{"compound": "orthorhombic TaNd3O7", "space_group": "Cmcm", "system": "(1 1 0) surface plane", "method": "r²SCAN+rVV10", "γ_surf [J/m2]": 1.31}
{"compound": "CuPt-ordered GaInP2", "space_group": "R3m", "system": "(11-20) surface plane", "method": "DFT (r2SCAN)", "γ_surf [J/m2]": 0.71}
{"compound": "Li8SrAl4", "space_group": "I4/mmm", "system": "(211) surface", "method": "DFT (r2SCAN)", "γ_surf [J/m2]": 0.73}
{"compound": "orthorhombic GaAuSm", "space_group": "Pnma", "system": "(2 0 1) surface plane", "method": "DFT (r2SCAN)", "γ_surf [J/m2]": 1.21}
{"compound": "Zr2Ni6Cu", "space_group": "C2/m", "system": "(11-2) surface, no spin", "method": "DFT (r2SCAN)", "γ_surf [J/m2]": 2.42}
{"compound": "tetragonal Sb2OS2", "space_group": "P4/nmm", "system": "(0 0 1) surface plane", "method": "r²SCAN+rVV10", "γ_surf [J/m2]": 0.25}
{"compound": "triclinic CuGe12Si16P3", "space_group": "P1", "system": "(1 0 0) surface plane", "method": "DFT (r2SCAN)", "remark": "may be polar", "γ_surf [J/m2]": 1.23}
{"compound": "orthorhombic ZnMg3O4", "space_group": "Pmn21", "system": "(2 1 0) surface plane", "method": "r²SCAN+rVV10", "γ_surf [J/m2]": 1.53}
{"compound": "cubic Sc3SbTe3", "space_group": "Pm-3m", "system": "(2 1 0) surface plane", "method": "r²SCAN+rVV10", "γ_surf [J/m2]": 0.69}
{"compound": "Hf2GaN", "space_group": "P63/mmc", "system": "(10-10) surface", "method": "DFT (r2SCAN)", "γ_surf [J/m2]": 1.67}
{"compound": "triclinic Gd4CaO7", "space_group": "P-1", "system": "(0 1 -1) surface plane", "method": "DFT (r2SCAN)", "γ_surf [J/m2]": 0.87}
{"compound": "orthorhombic MoW", "space_group": "Cmmm", "system": "(0 1 0) surface plane", "method": "DFT (r2SCAN)", "γ_surf [J/m2]": 3.27}
{"compound": "rutile GeO2", "system": "(3 1 0) surface plane", "method": "r²SCAN+rVV10", "γ_surf [J/m2]": 1.70}
{"compound": "monoclinic Nb5Ti", "space_group": "C2/m", "system": "(1 1 -2) surface plane", "method": "DFT (r2SCAN)", "γ_surf [J/m2]": 2.16}
{"compound": "CrB-type TaB", "system": "(1 1 1) surface plane", "method": "DFT (r2SCAN)", "γ_surf [J/m2]": 3.31}
{"compound": "tetragonal InMg8", "space_group": "I4/mmm", "system": "(3 0 1) surface plane", "method": "DFT (r2SCAN)", "γ_surf [J/m2]": 0.58}
{"compound": "LaGeSbO6", "space_group": "P312", "system": "(11-22) surface", "method": "DFT (r2SCAN)", "γ_surf [J/m2]": 1.16}
{"compound": "monoclinic InHgCuTe3", "space_group": "Cm", "system": "(3 1 -2) surface plane", "method": "r²SCAN+rVV10", "γ_surf [J/m2]": 0.41}
{"compound": "orthorhombic MoMnN2", "space_group": "Pbcm", "system": "(1 1 1) surface plane", "method": "DFT (r2SCAN)", "γ_surf [J/m2]": 2.39}
{"compound": "orthorhombic Cu3CoY4", "space_group": "Pmm2", "system": "(0 0 1) surface plane", "method": "DFT (r2SCAN)", "γ_surf [J/m2]": 0.93}
{"compound": "monoclinic RhPbTe", "space_group": "P21/c", "system": "(1 0 0) surface plane", "method": "DFT (r2SCAN)", "γ_surf [J/m2]": 0.63}
{"compound": "Zr2CS MAX phase", "system": "(10-11) surface plane", "method": "DFT (PBEsol)", "γ_surf [J/m2]": 2.14}
{"compound": "monoclinic CrHgTeO6", "space_group": "C2/c", "system": "(0 0 1) surface plane", "method": "DFT (r2SCAN)", "γ_surf [J/m2]": 0.59}
{"compound": "monoclinic MnMgBi2O6", "space_group": "P21/c", "system": "(0 0 1) surface plane", "method": "DFT (r2SCAN)", "remark": "may be polar", "γ_surf [J/m2]": 1.14}